{"formula": "quartz (SiO2)", "sg": "P3_221", "case": "arsenic replacing silicon complexed with fluorine replacing oxygen, charge -1, spin 1/2, about C1 symmetry, nucleus: O with 1 Si at 1.58 Å and 1 As at 1.90 Å, part of the defect, 1.9 Å from the atom with the most spin", "xc": "DFT-HSE06", "remark": "this charge is never the stable one", "principal component of A(¹⁷O) with the smallest absolute value [MHz]": -12.1, "oxygen-17 hyperfine interaction tensor eigenvalue with the middle absolute value [MHz]": -13.7, "¹⁷O A-tensor eigenvalue of largest magnitude [MHz]": -49.0, "core contribution to the ¹⁷O Fermi contact term [MHz]": 8.72}
{"formula": "a-InGaZnO4 obtained at a quenching rate of 3 K ps⁻¹", "case": "Ga atom (bonded to 4 O; 2.44 Å from the defect) at interstitial H (charge -1; as a hydroxyl; nearest metals Ga at 2.4 Å, Zn at 2.5 Å, Ga at 2.5 Å, Zn at 2.7 Å and Zn at 2.8 Å)", "xc": "DFT-r2SCAN", "remark": "not checked against measurements; a learned potential made the glass; it may ionize in a larger cell; metals trap two of the electrons, and in HSE06 such forms are almost never as stable as charge +1; includes a lasting rearrangement of the glass; without the cell's charged background, about 0.2 eV higher per unit of positive charge; with the core hole its sign may differ", "initial-state gallium 1s core-electron binding energy minus its mean value in the film without defects [eV]": -0.21, "Ga 1s binding energy shift in the initial-state approximation, relative to the same atom without the defect [eV]": -0.34}
{"formula": "the reaction CH3C(O)NCH* → CH3C(O)NC* + H* on Ru(10-15)", "xc": "rev-vdW-DF2", "r(C···H) of the scissile bond in the transition structure [Å]": 1.52, "absolute value of the transition-state imaginary frequency, frozen slab [cm-1]": 837, "net Bader charge of the adsorbate at the transition state [e]": -0.89, "ΔE_ZPE‡ for the forward reaction [eV]": -0.13}
{"formula": "InMe3 adsorbed on fluorinated monoclinic HfO2(-111), with 18.3 F per nm²", "case": "molecular adsorption, coverage 0.76 nm⁻²", "xc": "r2SCAN+rVV10", "remark": "partly dissociated, with a bond stretched by over 18%; the surface is metastable, as it has a lower form; at best metastable, as a reacted form is lower in r2SCAN+rVV10; a bond of the surface opens", "shortest adsorbate–surface C–Hf distance [Å]": 2.29, "shortest adsorbate–surface In–F distance [Å]": 2.27, "largest change in In-C bond length on adsorption [Å]": 0.556}